Crystal & Case & Method & Remark & Site-to-site jump distance across the barrier [Å] & Maximum net displacement of a glass atom in the jump over the barrier [Å] & Energy barrier for that single jump from its higher-energy side at coarser settings [eV] & E$_m$ of that single hop from its lower-energy site (coarser settings) [eV] \\
\hline
a-TiSi$_2$O$_6$ & one HCl molecule, at one cell's bottleneck, in a ring of 1 Ti, 7 Si and 8 O atoms, centred 1.75 Å from the nearest atom of the undisturbed glass, closest contact H to O 1.73 Å & r²SCAN+rVV10 & a learned potential made the glass; for the intact gas, which may also react with the glass & 6.1 & 0.6 & 1.28 & 1.82 \\
a-MgSiO$_3$ & one H2O molecule, at one cell's bottleneck, in a ring of 2 Mg, 5 Si and 7 O atoms, centred 1.65 Å from the nearest atom of the undisturbed glass, closest contact H to O 1.65 Å & r²SCAN+rVV10 & a learned potential made the glass; for the intact gas, which may also react with the glass; a lower path may be missing & 2.1 & 1.0 & 0.09 & 1.09 \\
a-GeSe$_2$ & one HF molecule, at one cell's bottleneck, in a ring of 13 Ge and 13 Se atoms, centred 2.9 Å from the nearest atom of the undisturbed glass, closest contact H to Se 2.40 Å & r²SCAN+rVV10 & a learned potential made the glass & 2.9 & 0.1 & 0.07 & 0.11 \\
a-Na$_2$Si$_2$O$_5$ & one H2O molecule, at one cell's bottleneck, in a ring of 1 Na, 6 Si and 7 O atoms, centred 1.18 Å from the nearest atom of the undisturbed glass, closest contact H to O 1.43 Å & r²SCAN+rVV10 & a learned potential made the glass; bonds of the glass change; for the intact gas, which may also react with the glass; one of the path's saddles is unconfirmed, so the barrier may be too low; a lower path may be missing & 2.8 & 1.5 & 0.31 & 0.75 \\
a-As$_2$Se$_3$ & one CH4 molecule, diffusion bottleneck in a single cell, its center 1.76 Å from the closest atom of the guest-free glass, closest contact d(H–As) = 2.49 Å & r²SCAN+rVV10 & a learned potential made the glass; one of the path's saddles is unconfirmed, so the barrier may be too low; a lower path may be missing & 1.3 & 0.5 & 0.03 & 0.12 \\
a-SnO$_2$ & one N2 molecule, at one cell's bottleneck, in a ring of 6 Sn and 6 O atoms, centred 1.32 Å from the nearest atom of the undisturbed glass, closest contact N to O 2.26 Å & r²SCAN+rVV10 & a learned potential made the glass; bonds of the glass change; for the intact gas, which may also react with the glass; a lower path may be missing & 2.4 & 1.5 & 0.84 & 1.17 \\
amorphous SiOₓ with x = 1.5 (modelled as Si44O66) & one NH3 molecule, at one cell's bottleneck, in a ring of 10 Si and 4 O atoms, centred 1.7 Å from the nearest atom of the undisturbed glass, closest contact H to O 1.98 Å & r²SCAN+rVV10 & the glass is a bond-switching model; for the intact gas, which may also react with the glass; a lower path may be missing & 2.5 & 0.8 & 0.02 & 1.23 \\
glassy SiO_x at x = 1.75 (Si$_{40}$O$_{70}$ structural model) & one HF molecule, at one cell's bottleneck, in a ring of 7 Si and 5 O atoms, centred 2 Å from the nearest atom of the undisturbed glass, closest contact H to O 1.42 Å & r²SCAN+rVV10 & the glass is a bond-switching model & 5.7 & 0.1 & 0.72 & 0.79 \\
a-Ta$_2$O$_5$ & one Kr atom, at one cell's bottleneck, in a ring of 6 Ta and 6 O atoms, centred 1.66 Å from the nearest atom of the undisturbed glass, closest contact Kr to O 2.50 Å & r²SCAN+rVV10 & a learned potential made the glass; bonds of the glass change; one of the path's saddles is unconfirmed, so the barrier may be too low & 4.0 & 0.9 & 1.09 & 2.54 \\